DFT results

| formula | system | functional | remark | result |
|---|---|---|---|---|
| Ga1 N1 | germanium substitutional on gallium next to a manganese substitutional on gallium, charge +1, spin 2, about C1 symmetry | HSE | - | N↑ − N↓ summed over all Ga atoms 0.09 electrons; N↑ − N↓ summed over all Ge atoms 0.01 electrons; N↑ − N↓ summed over all Mn atoms 3.84 electrons; N↑ − N↓ summed over all N atoms 0.07 electrons |
| unmodified nickel (111) | ordered monolayer of the thiol C6HF5S (R-SH → RS* + ½ H2, R = pentafluorophenyl), 2.75 molecules per nm², 1 per cell | BEEF-vdW on rev-vdW-DF2 geometries | this kind of calculation missed its lab check; such changes were mostly too negative; a lower structure may have been missed | work function difference (coated minus uncoated) -0.13 eV |
| Si52N56H16 supercell representing Si-rich amorphous SiN:H with 13 at% H | reaction Si-Si + NH3 → Si-NH2 + H-Si of one molecule with one Si-Si bond, at one 2.34 Å bond picked as typical, with the attacked Si bonded to 3 N and 1 Si, and the leaving Si to 2 N and 2 Si at angles of 98°, 118° and 121° to the bond | r²SCAN+rVV10 | barely checked against measurements; the glass is a bond-switching model; other bonds change too; probably about 0.2 eV too low, to judge by coupled cluster on molecules; includes the molecule's move from another atom, where it may react more easily; leaves out any barrier to the bond's final parting | energy barrier relative to the most stable pre-reaction complex at the bond 1.35 eV |
| rutile TiO2 | tantalum substitutional on titanium, charge 0, spin 1/2, about C2v symmetry, nucleus: Ti with 6 O at 1.92 to 2.00 Å, 3.56 Å from the atom with the most spin, mean of 2 alike | PBEsol on HSE06 geometries | the defect's images may have set the spin's place | spin density integrated over the atom's Voronoi cell 0.026 electrons |
| Ti-doped tetragonal Hf0.75Zr0.25O2 (P42/nmc) with 3.12% of the cation sites substituted | stress-free, one quasi-random Hf23Zr8TiO64 cell | GGA-PBEsol | not checked against measurements | smallest pseudocubic lattice constant 5.047 angstrom; intermediate pseudocubic lattice constant 5.047 angstrom; longest pseudocubic lattice parameter 5.170 angstrom |
| polar orthorhombic (Pca21) HfO2 with La on 6.25% of the cation sites and compensating vacancies on 1.56% of the O sites | (001) film at 0% biaxial strain, one quasi-random Hf30La2O63 cell, single domain, axis 1 the long one and 3 along the polarization as counted from fluorite | r²SCAN+rVV10 | not checked against measurements | e33 -1.45 C/m2; e31 -1.62 C/m2; e32 -1.52 C/m2; e15 -0.30 C/m2; e24 0.58 C/m2 |
| hexagonal La2O3 | germanium substitutional on lanthanum next to an oxygen self-interstitial, charge -1, C1 but nearly Cs symmetry, local vibrational mode: the 3rd highest of 5, mostly of atoms other than the defect's O | RPBE at r²SCAN's lattice | its lab check passed, but had no case like this; the structure may be metastable in r2SCAN; the structure changed as it relaxed | harmonic wavenumber 621 cm⁻¹ |
| single Br atom on a freestanding 1H-MoS2 monolayer with one S vacancy in the top surface | - | RPBE-D3(0) on r²SCAN+rVV10 geometries | barely checked against measurements | adsorption energy at the most favorable site (isolated-atom reference, positive if exothermic) 2.34 eV; adsorption energy vs ½ Br2 at the lowest-energy site -1.22 eV; deepest-site energy referenced to an adatom on the defect-free sheet -1.62 eV |